Calculated properties

Within HSE06 on r²SCAN+rVV10 geometries, layered hexagonal (held flat) Al0.67Sc0.33N with Si on 2.08% of the cation sites and C on 2.08% of the anion sites (stress-free, one quasi-random Al31Sc16SiCN47 cell) (remark: this method missed its lab check) is found to have a computed bandgap energy (counting any defect levels) of 2.52 eV.
(Al, W) co-doped monoclinic ZrO2 (P21/c) with 6.25% Al and 3.12% W on the cation sites (stress-free, Zr29Al2WO64 SQS supercell, one configuration) was studied in DFT-LDA (remark: not checked against measurements), where its computed bandgap energy (counting any defect levels) equals 2.48 eV.
Within DFT-LDA, Sn-doped rocksalt ZnO with Sn on 2.08% of cation sites and charge-compensating cation vacancies on 2.08% (stress-free, Zn46SnO48 SQS supercell, one configuration) (remark: the same calculation in HSE06 missed its lab check) is found to have a computed bandgap energy (counting any defect levels) of 1.02 eV.
Within HSE06 on r²SCAN+rVV10 geometries, a SnS-type PbSnSeTe monolayer with Sn and Se on top and Pb and Te on the bottom (after relaxation of an initially polar structure) (remark: not checked against measurements; another form is lower than the polar one) is found to have a computed bandgap energy of 1.58 eV.
orthorhombic antipolar ZrO2 (space group No. 61, Pbca) containing strontium on 3.12% and molybdenum on 3.12% of its cation sites (stress-free, Zr30SrMoO64 SQS supercell, one configuration) was studied in DFT-LDA (remark: not checked against measurements), where its computed bandgap energy (counting any defect levels) equals 1.85 eV.
wurtzite ZnO with Na on 8.33% of the cation sites and compensating vacancies on 4.17% of the O sites (stress-free, one quasi-random Zn44Na4O46 cell, lowest unconstrained path found for polarization reversal in 48 formula units) was studied in HSE06 on r²SCAN+rVV10 geometries, where its computed bandgap energy (at the transition state) equals 2.32 eV.
wurtzite GaN with Sr on 25% of the cation sites and Ti on 25% of the cation sites (stress-free, one quasi-random Ga24Sr12Ti12N48 cell) was studied in r²SCAN+rVV10 (remark: the same calculation in HSE06 missed its lab check), where its computed bandgap energy (counting any defect levels) equals 1.68 eV.
Within HSE06 on r²SCAN+rVV10 geometries, zinc-doped wurtzite BeO (50% of cation sites) (unstressed, one Be24Zn24O48 SQS, uniform polarity inversion across the flat-layer hexagonal state) is found to have a computed bandgap energy (at the transition state) of 4.14 eV.
a two-layer ZrSSe-on-GaSe stack in AbbA CbA order, Se-Zr-S from the bottom within ZrSSe (sites labeled bottom to top, uppercase for anions and lowercase for cations, strained to the same lattice parameter) was studied in HSE06 on r²SCAN+rVV10 geometries (remark: not checked against measurements), where its computed bandgap energy equals 1.20 eV.
Within HSE06 on r²SCAN+rVV10 geometries, polar orthorhombic (Pca21) HfO2 with Y on 12.5% of the cation sites and compensating vacancies on 3.12% of the O sites, with the dopants filling adjacent cation planes in turn, normal to the polar phase's c axis (stress-free, Hf28Y4O62 cell, lowest unconstrained path found for polarization reversal in 32 formula units) (remark: a more distorted form of the stress-free polar phase is lower) is found to have a computed bandgap energy (at the transition state) of 5.30 eV.
Within r2SCAN meta-GGA, polar orthorhombic (Pca21) ZrO2 with Al on 3.12% of the cation sites and H on 1.56% of the anion sites (stress-free, one quasi-random Zr31AlO63H cell) (remark: not checked against measurements) is found to have a computed bandgap energy (counting any defect levels) of 4.21 eV.
Within DFT (PBEsol), the perovskite modification of KNbO3 (epitaxial (111) film, -2% in-plane biaxial strain, R3m symmetry) (remark: not checked against measurements) is found to have a computed bandgap energy of 2.04 eV.
Within r2SCAN meta-GGA, La- and Cl-doped o-ZrO2 (Pca2₁), La on 6.25% of cation sites and Cl on 3.12% of anion sites (stress-free, Zr30La2O62Cl2 SQS supercell, one configuration) (remark: not checked against measurements) is found to have a computed bandgap energy (counting any defect levels) of 4.21 eV.
wurtzite Al0.67Sc0.33N with Ca on 8.33% of the cation sites and Si on 8.33% of the cation sites (stress-free, one quasi-random Al24Sc16Si4Ca4N48 cell, uniform polarization reversal through the layered hexagonal structure) was studied in HSE06 on r²SCAN+rVV10 geometries, where its computed bandgap energy (at the transition state) equals 2.65 eV.
Within rev-vdW-DF2 with spin-orbit coupling, a 1T-GeI2 bilayer in the AA (AbC AbC) configuration (site letters run upward through the stack, cations lowercase and anions uppercase) (remark: not checked against measurements) is found to have a computed bandgap energy of 1.90 eV.
Within HSE06 on r²SCAN+rVV10 geometries, polar orthorhombic (Pca21) Hf0.5Zr0.5O2 with Be on 3.12% of the cation sites and compensating vacancies on 1.56% of the O sites (ε = 0% (biaxial), (111) film, Zr16Hf15BeO63 SQS supercell, uniform P reversal, spacer and polar layers trading places) is found to have a computed bandgap energy (at the transition state) of 5.68 eV.